{"compound": "the gas-phase dissociative ionization e⁻ + Cu(NEt2) → Cu + NEt2⁺ (rearranged) + 2 e⁻", "method": "ωB97M-V//ωB97X-D3(BJ)", "remark": "not checked against measurements", "Eth (thermochemical, 0 K) [eV]": 7.06}
{"compound": "OH⁺ + P(OH) + 2e⁻ fragmentation channel of gas-phase P(OH)2 under electron impact", "method": "ωB97M-V//ωB97X-D3(BJ)", "remark": "not checked against measurements", "Eth (thermochemical, 0 K) [eV]": 17.11}
{"compound": "(2×2)-O_hcp/Ru(0001) at θ_O = 0.25", "system": "surface Ru atom (bonded to O and 9 Ru, and to N of the adsorbate; 0.9 Å below the adsorbate-free surface's top heavy atom; one of 2 alike) beside intact adsorbed Ti(NMe2)4, coverage 0.99 per nm²", "method": "r2SCAN+rVV10", "r(Ru-O) [angstrom]": 2.08, "length of the shortest ruthenium–ruthenium bond [angstrom]": 2.51, "d_max(Ru–Ru) [angstrom]": 3.02, "Ru–N(ads) bond length [angstrom]": 2.22}
{"compound": "amorphous SiO2 with 4.1 OH per 100 Å² of surface", "system": "reaction O-H* + BuCHCH2 → O-(BuCHCH2·H)* (BuCHCH2 = 1-hexene), 1.45 nm² cell, gas at 10 Pa", "method": "transition-state theory on ωB97M-V//r2SCAN+rVV10", "remark": "r2SCAN+rVV10 missed its lab check on sticking probabilities; a higher saddle may lie on the way; an unconfirmed saddle; an upper limit; from a constrained structure, not a true saddle; one patch of a glass that a learned potential made; the product can fall back, so it assumes a further step that takes 1 s; the slab has a lower form", "lg(r_net / s⁻¹) per site, competing pathways excluded, T = 150 °C": -12.0, "lg(r_net / s⁻¹) per site, competing pathways excluded, T = 250 °C": -9.9, "lg(r_net / s⁻¹) per site, competing pathways excluded, T = 350 °C": -8.4, "lg(r_net / s⁻¹) per site, competing pathways excluded, T = 450 °C": -7.4}